Computed values

compound, space group, case, theory, remark, result
a-InGaZnO (In:Ga:Zn = 2:3:1), -, "O atom (bonded to 2 In and 2 Zn; 3.80 Å from the defect) at an O vacancy (charge +2; the missing O was bonded to 2 In, 1 Ga and 1 Zn; nearest metals Ga at 1.7 Å, Zn at 2.1 Å, In at 2.4 Å, In at 2.5 Å and In at 3.5 Å)", HSE06 on r2SCAN geometries, such values missed their lab check; a learned potential made the glass; includes a lasting rearrangement of the glass, C_Q(¹⁷O) -1.90 MHz
oxygen vacancy near the a-SiO2/a-InGaZnO4 interface (model 2), -, "site in the amorphous InGaZnO4 film, 3.2 Å off interface 1, bonds to 2 gallium and 1 zinc", HISS, one site in one model; shallow levels aren't counted; a nearby site is lower; a lower state of another sort isn't counted; a lower structure may be missing, "lowest-formation-energy charge state with the Fermi level at the valence band edge of amorphous InGaZnO4 2 e; equilibrium defect charge in the n-type limit, EF = EC of amorphous InGaZnO4 0.00 e"
gaseous P(NCO)3⁻, -, "doublet, anion of: tris(isocyanato)phosphine", ωB97X-D3(BJ), -, zero-point energy EZP 1.115 eV
bare α-Al2O3(0001), -, "surface Al atom (bonded to 3 O, and to Cl of the adsorbate; 0.4 Å above the adsorbate-free surface's top heavy atom) beside reacted BCl3 (split into BCl2 (on Al and O) and Cl (on Al)), coverage 0.73 per nm²", r2SCAN+rVV10, other products may be lower, d_min(Al–O) 1.70 angstrom; d_max(Al–O) 1.81 angstrom; length of the Al-Cl bond to the adsorbed species 2.27 angstrom
amorphous InGaZnO4 (cooled at 3 K/ps), -, "O atom (bonded to 1 In and 3 Zn at 1.96 to 2.11 Å), defect-free, quenched sample 3", HSE06 on r2SCAN geometries, such values missed their lab check; a learned potential made the glass, C_Q(¹⁷O) -2.88 MHz
gas-phase dissociative electron attachment e⁻ + ZnCl(dmp) → Zn(dmp) + Cl⁻, -, dmp: 3-dimethylaminopropyl, PBE0-D3(BJ)//ωB97X-D3(BJ), not checked against measurements, "Eth (thermochemical, 0 K) 1.33 eV"
adsorbed CH on Al/Co-terminated CoAl(110), -, -, rev-vdW-DF2, -, "q_ads (Bader) -0.90 e; adsorbate-induced work function change, one adsorbate per 0.91 nm² -0.17 eV; highest harmonic vibrational frequency of the adsorbate 2973 cm^-1"
the reaction P(CH3)3* → P(CH3)2* + CH3* on Al-terminated θ-CuAl2(001), -, -, harmonic transition-state theory on RPBE//rev-vdW-DF2, -, "log10 of the forward rate coefficient in s⁻¹ at 200 °C -4.6; log10 of the forward rate coefficient in s⁻¹ at 300 °C -1.4; log10 of the forward rate coefficient in s⁻¹ at 400 °C 0.8; common logarithm of the rate constant of the back reaction in s⁻¹ per site, at 300 °C and unit coverages -5.2; log10 of the reactive uptake coefficient per gas-surface collision at T = 300 °C -13.9"
wurtzite GaN doped with 41.7% Er on the cation sites, -, "fully relaxed, single Ga28Er20N48 SQS", LDA, not checked against measurements, kt^2 13.9 %
the aqueous cleavage of the Si-N bond of Si(NH2)2F-NHSiH3 (a cluster model of silicon nitride) by water, -, "1 further explicit water, in pure water, associative path", DLPNO-CCSD(T)/CBS//B3LYP-D4 plus ωB97M-V/SMD solvation, "this method missed its lab check; in ωB97M-V/SMD it lies below a neighboring minimum, so is no barrier from that side", "G(TS2) − G(separated reactants) for H transfer at 25 °C 46.0 kJ/mol; G_rel of the 3rd TS (H transfer, T = 25 °C, zero at separated reactants) 47.6 kJ/mol"
WSi2, I4/mmm, B bound to the Si vacancy, r²SCAN, not checked against measurements, base-10 logarithm of the number of vacancies per host atom needed to bind half of the boron atoms at 100 °C -44.9; base-10 logarithm of the number of vacancies per host atom needed to bind half of the boron atoms at 400 °C -25.3; base-10 logarithm of the number of vacancies per host atom needed to bind half of the boron atoms at 800 °C -16.3
amorphous In-Ga-Zn oxide (In:Ga:Zn = 4:2:3), -, "O atom (bonded to 3 In; 3.19 Å from the defect) at interstitial H (charge -1; as a hydroxyl; nearest metals In at 2.6 Å, In at 2.7 Å, In at 2.8 Å, In at 2.8 Å and Zn at 3.1 Å)", r²SCAN, "not checked against measurements; a learned potential made the glass; it may ionize in a larger cell; metals trap two of the electrons, and in HSE06 such forms are almost never as stable as charge +1; includes a lasting rearrangement of the glass; without the cell's charged background, about 0.2 eV higher per unit of positive charge; with the core hole its sign may differ", O 1s BE shift (initial state only) vs. mean O BE of the defect-free film -0.57 eV; initial-state chemical shift of the O 1s XPS binding energy from the same atom's defect-free value -0.10 eV